{"formula": "TiSn3S4Se4", "sg": "Cm", "case": "+1.5% uniaxial strain along [100]", "xc": "DFT (r2SCAN)", "d_max from Ti to its first coordination shell [Å]": 2.687, "mean ε_trans [%]": -0.382}
{"formula": "Ti3Nb2Cr3N8", "sg": "Pm", "case": "+2.4% biaxial strain in the (010) plane", "xc": "DFT (PBEsol)", "d_max from Ti to its first coordination shell [Å]": 2.233, "strain component in the direction normal to (010) [%]": -1.611}
{"formula": "MoNi2Pt2Ti", "sg": "C2/m, monoclinic", "case": "-1% (001) biaxial strain", "xc": "DFT (PBE)", "d_max from Ti to its first coordination shell [Å]": 2.841, "strain component in the direction normal to (001) [%]": 1.119}
{"formula": "ordered Hf0.5Ti0.5O2", "sg": "P2/c, monoclinic", "case": "[001] axis strained uniaxially by -1%", "xc": "DFT (PBE)", "d_max from Ti to its first coordination shell [Å]": 2.101, "mean ε_trans [%]": 0.279}
{"formula": "PtSiTi", "sg": "Pnma, orthorhombic", "case": "-1.2% (100) biaxial strain", "xc": "DFT (r2SCAN)", "d_max from Ti to its first coordination shell [Å]": 3.401, "strain component in the direction normal to (100) [%]": 1.107}
{"formula": "C2HfN3Ti4", "sg": "Imm2, orthorhombic", "case": "-1% (001) biaxial strain", "xc": "DFT (PBE)", "d_max from Ti to its first coordination shell [Å]": 2.244, "strain component in the direction normal to (001) [%]": 0.560}
{"formula": "HfO8Ti2Zr", "sg": "C222, orthorhombic", "case": "+0.75% (001) biaxial strain", "xc": "DFT (PBEsol)", "d_max from Ti to its first coordination shell [Å]": 1.978, "strain component in the direction normal to (001) [%]": -0.898}
{"formula": "TiO2-II", "sg": "Pbcn", "case": "-0.8% uniaxial strain along [001]", "xc": "DFT (PBE)", "d_max from Ti to its first coordination shell [Å]": 2.130, "mean ε_trans [%]": 0.268}
{"formula": "AlCu2Ti3", "sg": "Pmmn, orthorhombic", "case": "[010] axis strained uniaxially by +0.8%", "xc": "DFT (r2SCAN)", "d_max from Ti to its first coordination shell [Å]": 3.045}
{"formula": "ZrTi3O8", "sg": "C222", "xc": "DFT (PBE)", "d_max from Ti to its first coordination shell [Å]": 2.081}
{"formula": "HfO8TiZr2", "sg": "C222, orthorhombic", "xc": "DFT (PBEsol)", "d_max from Ti to its first coordination shell [Å]": 2.018}
{"formula": "TiSO5", "sg": "Pnma", "xc": "DFT (PBE)", "d_max from Ti to its first coordination shell [Å]": 2.145}
{"formula": "ordered Zr0.25Ti0.75Si", "sg": "Pm, monoclinic", "case": "[010] axis strained uniaxially by -2%", "xc": "DFT (PBE)", "d_max from Ti to its first coordination shell [Å]": 2.893, "mean ε_trans [%]": 0.617}
{"formula": "h-Al2Ti", "case": "[010] axis strained uniaxially by -1%", "xc": "DFT (PBE)", "d_max from Ti to its first coordination shell [Å]": 2.996, "mean ε_trans [%]": 0.242}
{"formula": "S5Sn2Te3Ti2", "sg": "Pm, monoclinic", "case": "-2.4% (001) biaxial strain", "xc": "PBE+D3(BJ)", "d_max from Ti to its first coordination shell [Å]": 2.475, "strain component in the direction normal to (001) [%]": 1.865}
{"formula": "ZrTi3Ge4Si4", "sg": "C2", "case": "+1% uniaxial strain along [001]", "xc": "DFT (r2SCAN)", "d_max from Ti to its first coordination shell [Å]": 3.344, "mean ε_trans [%]": -0.210}
{"formula": "TaTi", "sg": "Cmmm, orthorhombic", "xc": "DFT (PBEsol)", "d_max from Ti to its first coordination shell [Å]": 2.807}
{"formula": "FeB-type TiSi", "sg": "Pnma", "case": "+3% uniaxial strain along [001]", "xc": "DFT (PBE)", "d_max from Ti to its first coordination shell [Å]": 2.797, "mean ε_trans [%]": -0.613}
{"formula": "HfGe2TiO8", "sg": "C2/m", "case": "+1% biaxial strain in the (010) plane", "xc": "DFT (r2SCAN)", "d_max from Ti to its first coordination shell [Å]": 2.049, "strain component in the direction normal to (010) [%]": -0.597}
{"formula": "O6Si2Ti", "sg": "C2, monoclinic", "case": "+1% (100) biaxial strain", "xc": "DFT (PBEsol)", "d_max from Ti to its first coordination shell [Å]": 1.806, "strain component in the direction normal to (100) [%]": -0.273}
{"formula": "Mo2NbTi", "sg": "Imm2, orthorhombic", "xc": "DFT (PBE)", "d_max from Ti to its first coordination shell [Å]": 3.192}
{"formula": "CHfSiTi", "sg": "Pmn2_1, orthorhombic", "case": "+1.2% (001) biaxial strain", "xc": "DFT (PBEsol)", "d_max from Ti to its first coordination shell [Å]": 2.672, "strain component in the direction normal to (001) [%]": -0.136}
{"formula": "Bi2FeO6Ti", "sg": "Amm2, orthorhombic", "case": "-1.5% (001) biaxial strain", "xc": "DFT (PBE)", "d_max from Ti to its first coordination shell [Å]": 1.895, "strain component in the direction normal to (001) [%]": 2.221}
{"formula": "O6Pb2SnTi", "sg": "Amm2, orthorhombic", "xc": "DFT (PBE)", "d_max from Ti to its first coordination shell [Å]": 2.037}
{"formula": "N5Nb2Ta2Ti", "sg": "C2/m, monoclinic", "case": "+3% (010) biaxial strain", "xc": "DFT (PBEsol)", "d_max from Ti to its first coordination shell [Å]": 2.301, "strain component in the direction normal to (010) [%]": -1.230}
{"formula": "Ge2NbSi2TaTi2", "sg": "Pmm2, orthorhombic", "xc": "DFT (PBE)", "d_max from Ti to its first coordination shell [Å]": 3.070}
{"formula": "NbTaTi2W4", "sg": "P2/m, monoclinic", "case": "[100] axis strained uniaxially by -0.75%", "xc": "DFT (PBEsol)", "d_max from Ti to its first coordination shell [Å]": 2.756, "mean ε_trans [%]": 0.270}
{"formula": "Ge2HfSi2Ti", "sg": "F222, orthorhombic", "case": "+1.6% (010) biaxial strain", "xc": "DFT (PBE)", "d_max from Ti to its first coordination shell [Å]": 2.917, "strain component in the direction normal to (010) [%]": -0.429}
{"formula": "TiSiO4", "sg": "C2", "case": "+1% biaxial strain in the (001) plane", "xc": "DFT (PBEsol)", "d_max from Ti to its first coordination shell [Å]": 1.807, "strain component in the direction normal to (001) [%]": -1.097}
{"formula": "O8Ti3V", "sg": "Cm, monoclinic", "case": "-1% (001) biaxial strain", "xc": "DFT (PBE)", "d_max from Ti to its first coordination shell [Å]": 2.049, "strain component in the direction normal to (001) [%]": 1.532}
{"formula": "HfO8SiTi2", "sg": "Pmmm, orthorhombic", "case": "under an applied pressure of 7.5 GPa", "xc": "DFT (r2SCAN)", "d_max from Ti to its first coordination shell [Å]": 2.048, "volume strain ε_V [%]": -2.859}
{"formula": "Si4TiV", "sg": "F222, orthorhombic", "xc": "DFT (PBE)", "d_max from Ti to its first coordination shell [Å]": 2.755}